Computed values

formula	symmetry	system	functional	result
Mg5Y	R32	(10-10) surface, 9.6 Å slab	DFT-PBEsol	average nearest-neighbour interatomic distance 3.132 Å; slab thickness d between the centres of the outermost atoms 8.366 Å; minimum interatomic distance 3.080 Å
TiW3	Fm-3m	(110) surface, 6.7 Å film	DFT (r2SCAN)	average nearest-neighbour interatomic distance 2.684 Å; slab thickness d between the centres of the outermost atoms 4.580 Å; minimum interatomic distance 2.645 Å
MgTiIrGa	F-43m	(110) surface, 15.3 Å slab	DFT (r2SCAN)	average nearest-neighbour interatomic distance 2.619 Å; slab thickness d between the centres of the outermost atoms 14.88 Å; minimum interatomic distance 2.511 Å
rock-salt neptunium monosulfide	-	(001) surface, 10.8 Å slab	DFT-PBEsol	average nearest-neighbour interatomic distance 2.664 Å; slab thickness d between the centres of the outermost atoms 8.470 Å; minimum interatomic distance 2.625 Å
MnNi2	I41/amd	(001) surface, 10.8 Å film	DFT (r2SCAN)	average nearest-neighbour interatomic distance 2.461 Å; slab thickness d between the centres of the outermost atoms 9.175 Å; minimum interatomic distance 2.417 Å
Hf2Nb2CN2	Imm2	(100) surface, 4.4 Å slab	DFT (r2SCAN)	average nearest-neighbour interatomic distance 2.171 Å; slab thickness d between the centres of the outermost atoms 2.803 Å; minimum interatomic distance 2.115 Å
CaIrO3 (calcium iridate)	Cmcm	(110) surface, 9.0 Å slab	DFT-PBEsol	average nearest-neighbour interatomic distance 1.995 Å; slab thickness d between the centres of the outermost atoms 8.331 Å; minimum interatomic distance 1.837 Å
TeO2 (tellurium(IV) oxide)	Ima2	(010) surface, 13.1 Å slab	hybrid DFT (HSE06)	average nearest-neighbour interatomic distance 1.851 Å; slab thickness d between the centres of the outermost atoms 12.65 Å; minimum interatomic distance 1.774 Å
ordered Hf0.5Zr0.5Se1.5Te0.5	C2/m	two-dimensional crystal, 1-layer slab	HSE06+D3	average nearest-neighbour interatomic distance 2.703 Å; thickness d from the bottommost to the topmost atom 3.711 Å; cell length a 7.629 Å; unit cell dimension b 13.20 Å
AgAl	P4/nmm	(100) surface, 8.6 Å slab	DFT (r2SCAN)	average nearest-neighbour interatomic distance 2.754 Å; slab thickness d between the centres of the outermost atoms 7.008 Å; minimum interatomic distance 2.711 Å
IrCo2Pt	R-3m	(11-20) surface, 5.3 Å slab	DFT (r2SCAN)	average nearest-neighbour interatomic distance 2.495 Å; slab thickness d between the centres of the outermost atoms 4.026 Å; minimum interatomic distance 2.459 Å
InAlPAs	Cm	(010) surface, 6.1 Å film	hybrid DFT (HSE06)	average nearest-neighbour interatomic distance 2.422 Å; slab thickness d between the centres of the outermost atoms 4.707 Å; minimum interatomic distance 2.317 Å
UIrSn	P-62m	(10-10) surface, 6.3 Å slab	DFT-PBEsol	average nearest-neighbour interatomic distance 2.733 Å; slab thickness d between the centres of the outermost atoms 4.785 Å; minimum interatomic distance 2.673 Å
RhPtCu4	P4/mmm	(110) surface, 7.7 Å slab	DFT (r2SCAN)	average nearest-neighbour interatomic distance 2.488 Å; slab thickness d between the centres of the outermost atoms 5.768 Å; minimum interatomic distance 2.430 Å
Cu2CdSiSe3Te	Cm	(010) surface, 8.2 Å slab	hybrid DFT (HSE06)	average nearest-neighbour interatomic distance 2.367 Å; slab thickness d between the centres of the outermost atoms 8.186 Å; minimum interatomic distance 2.210 Å
L10 AuCu	-	(101) surface, 11.1 Å slab	DFT (r2SCAN)	average nearest-neighbour interatomic distance 2.667 Å; slab thickness d between the centres of the outermost atoms 8.998 Å; minimum interatomic distance 2.647 Å
Ti2Ta2Ru3Cu	R3m	(11-20) surface, 4.4 Å slab	DFT (r2SCAN)	average nearest-neighbour interatomic distance 2.514 Å; slab thickness d between the centres of the outermost atoms 2.294 Å; minimum interatomic distance 2.480 Å
Hg3Se2Te	Cc	(010) surface, 6.7 Å slab	DFT (r2SCAN)	average nearest-neighbour interatomic distance 2.656 Å; slab thickness d between the centres of the outermost atoms 5.084 Å; minimum interatomic distance 2.618 Å
AgCuZn2	I-4m2	(100) surface, 7.4 Å slab	DFT (r2SCAN)	average nearest-neighbour interatomic distance 2.593 Å; slab thickness d between the centres of the outermost atoms 5.773 Å; minimum interatomic distance 2.521 Å
CoNi3Al3	Imm2	(100) surface, 6.6 Å slab	DFT (r2SCAN)	average nearest-neighbour interatomic distance 2.413 Å; slab thickness d between the centres of the outermost atoms 5.667 Å; minimum interatomic distance 2.338 Å
ScCo	Pm-3m	(110) surface, 10.9 Å film	DFT (r2SCAN)	average nearest-neighbour interatomic distance 2.669 Å; slab thickness d between the centres of the outermost atoms 8.853 Å; minimum interatomic distance 2.632 Å
IrRh2	I41/amd	(001) surface, 5.7 Å slab	DFT (r2SCAN)	average nearest-neighbour interatomic distance 2.637 Å; slab thickness d between the centres of the outermost atoms 3.703 Å; minimum interatomic distance 2.626 Å
Ti3MoGa2	P4/mmm	(110) surface, 9.0 Å slab	DFT (r2SCAN)	average nearest-neighbour interatomic distance 2.680 Å; slab thickness d between the centres of the outermost atoms 7.184 Å; minimum interatomic distance 2.641 Å
Co2Ge3	C2/c	(010) surface, 9.9 Å film	DFT (r2SCAN)	average nearest-neighbour interatomic distance 2.251 Å; slab thickness d between the centres of the outermost atoms 8.030 Å; minimum interatomic distance 2.212 Å
Fe2Pd8Au	-	(001) slab, ~12 Å thick, indexed on the ordered crystal's axes, outermost Pd replaced by Ni	DFT-PBEsol	average nearest-neighbour interatomic distance 2.561 Å; thickness d from the bottommost to the topmost atom 10.70 Å; substituent–host NN distance in the slab 2.494 Å
LuFe4Ge2	P42/mnm	(100) surface, 7.0 Å film	DFT-PBEsol	average nearest-neighbour interatomic distance 2.351 Å; slab thickness d between the centres of the outermost atoms 6.802 Å; minimum interatomic distance 2.238 Å
Mo3GeSi5	Imm2	(010) surface, 19.3 Å film	DFT (r2SCAN)	average nearest-neighbour interatomic distance 2.572 Å; slab thickness d between the centres of the outermost atoms 17.69 Å; minimum interatomic distance 2.514 Å
anatase hafnium(IV) oxide	-	(110) surface, 8.4 Å slab	DFT (r2SCAN)	average nearest-neighbour interatomic distance 1.974 Å; slab thickness d between the centres of the outermost atoms 7.304 Å; minimum interatomic distance 1.923 Å
Rh5CoAl4	-	(110) slab, around 8 angstroms thick, outermost aluminum swapped out for nickel	DFT-PBEsol	average nearest-neighbour interatomic distance 2.481 Å; thickness d from the bottommost to the topmost atom 6.250 Å; substituent–host NN distance in the slab 2.543 Å
PtAu3	Pmmm	(110) surface, 4.6 Å slab	DFT (r2SCAN)	average nearest-neighbour interatomic distance 2.811 Å; slab thickness d between the centres of the outermost atoms 2.523 Å; minimum interatomic distance 2.660 Å
Na2UO3	C2/m	(010) surface, 5.1 Å slab	DFT-PBEsol	average nearest-neighbour interatomic distance 2.151 Å; slab thickness d between the centres of the outermost atoms 3.374 Å; minimum interatomic distance 1.918 Å
Mo2Pd3	I4/mmm	(110) surface, 3.8 Å slab	DFT (r2SCAN)	average nearest-neighbour interatomic distance 2.575 Å; slab thickness d between the centres of the outermost atoms 1.963 Å; minimum interatomic distance 2.476 Å